First-principles data

According to DFT (r2SCAN), YPd2In4 intermetallic (No. 123) has a theoretical bandgap of 0.00 eV.
At the r2SCAN with the gap of HSE06, with independent particles level, Ba2GaGeN (P21/m) shows a k_film(248 nm) of 1.69 and a refractive index n of the film at 248 nm of 2.10.
According to DFT (r2SCAN), thallium copper tin sulfide (Tl2Cu2SnS4) (No. 72) has a bulk modulus B of 38 GPa.
According to r2SCAN+rVV10, LiBa2Al(CN2)4 (No. 19) has an atomic volume of 14.8 Å³/atom.
According to DFT (PBEsol), Co3InSn2 intermetallic (No. 191) has an E_form of -0.10 eV/atom.
According to r2SCAN, quasi-harmonic to first order, niobium aluminum nitride (Nb3Al2N) (No. 213) has a mean linear thermal expansion coefficient at 300 K from r2SCAN of 6.69 10⁻⁶/K, a r2SCAN average linear TEC in the range 300–1000 K of 7.6 10⁻⁶/K, a thermodynamic Gruneisen parameter γ_th at T = 300 K from the r2SCAN meta-GGA of 1.67 and a r2SCAN thermal pressure coefficient at 300 K of 4.08 MPa/K.
According to DFT (r2SCAN), erbium tin oxide (Er2Sn2O7) (No. 227) has a density of 8.24 g/cm³ and an energy relative to competing phases of -45 meV atom⁻¹.
At the r2SCAN with the coupling to phonons level, Ti3CdC2 MAX phase shows an electronic heat capacity coefficient calculated with r2SCAN, after any correction for spin-orbit interaction of 5.88 mJ/(mol K²).
According to strained cells' stresses (r2SCAN+rVV10), KInBr4 (Pnna) has a P-wave modulus M as provided to AMSET of 22 GPa.
According to r2SCAN+rVV10, defect chalcopyrite ZnIn2Se4 has an E_form of -0.74 eV/atom.
At the DFT (r2SCAN) level, K2SbO2(PO4) (Pnma) shows an ε_inf of 2.60, a lowest zone-center optical phonon frequency of -5 cm^-1, a highest Γ-point phonon frequency including LO–TO splitting of 1225 cm^-1 and a zero-frequency birefringence of 0.678.
At the r2SCAN+rVV10 level, terbium cobalt telluride (Tb6CoTe2) (No. 26) (spin-unpolarized) shows an atomic volume of 26.1 Å³/atom.